rev-vdW-DF2 gives the splitting of surface-bound SiHCl3 into surface-bound SiCl3 and one hydrogen adatom on the Si termination of C54-TiSi2(111) precovered with CH3CH(CH3)O at an areal density of 4.4 nm⁻² (1.36 nm² cell) (remark: the layer has a lower arrangement that the search missed; the barrier may be too high, as the path starts above the reactants' lowest state; the surface itself rearranges; counts from the reactant's rearranged layer; the top may be too high, as its layer is in a higher form than the reactant's; the search may have missed a lower arrangement of the layer; the barrier may be too low, as DFT didn't follow the whole path) a Si-H distance in the transition state (breaking bond) of 1.88 Å, a magnitude of the transition state's imaginary frequency (rigid slab) of 858 cm-1, a net Bader charge on the adsorbate in the transition state of -0.44 e and a zero-point correction to the forward barrier of -0.12 eV.